At the r²SCAN+D3(BJ) level, RhPI2 (space group No. 156) (remark: doubtful: differences from other cells or methods may come from unequal k-meshes, smearings or other settings) shows a highest Γ-point phonon frequency of the simulation cell of 443.7 cm^-1.
According to r2SCAN, Tl2SnCd2Te4 (space group C2/m) has an E_form of -0.39 eV/atom.
According to PBEsol, Sn3Ge2Si (space group No. 156) (remark: without LO-TO splitting) has a highest Γ-point phonon frequency of 331 cm^-1.
According to mBEEF, TiFeNiAl (space group No. 216) has an electronic density of states near the Fermi level (within about 0.2 eV) of 0.354 states/eV per atom, a mean carrier speed at the Fermi energy of 3.705 10⁵ m/s, a spin polarization near the Fermi level of 91.11 % and a maximum local spin moment of 1.113 μ_B.
According to LDA, MgCd2HgTe4 (space group No. 111) (at 4 GPa) (remark: without LO-TO splitting) has a highest Γ-point phonon frequency of 292 cm^-1.
At the HSE06 level, Zr8FeNiCo2 (space group No. 89) shows an atomic volume of 18.4 A^3/atom.
According to PET-OMat-S (machine-learned potential), Mg4PdAl (space group No. 97) has a wavenumber of the lowest-lying optical phonon at the Brillouin zone centre (negative if imaginary) of 112.7 cm^-1.
According to MS0, CaCuSi3 (space group I4mm) (remark: doubtful: it includes the strain energy of another functional's geometry) has an E_form of -0.12 eV/atom.
According to r2SCAN, SrMg2P2 (space group No. 164) (+1.6% uniaxial strain along [0001]) has an average strain perpendicular to the loading direction of -0.283 %.
According to r2SCAN, BaO (space group P63/m) has a transverse elastic wave velocity in the polycrystal of 1.316 km s⁻¹ and a θD^el of 140.1 K. Experimentally, BaO (rock salt, Fm-3m) has a transverse speed of sound of 2.43 km/s (polycrystal) and a Debye temperature of 290.9 K (298 K, from elastic constants, Hill average of single-crystal elastic constants, ultrasonic pulse).
According to rVV10, ZrSn3S7Se (space group No. 156) has an effective mass of electrons of 0.54 m_e.
According to LDA (VWN), Ni2AuAg (space group No. 225) (on the lattice of Ni2AuSn) has a magnetic moment per atom of 0.11 μB/atom.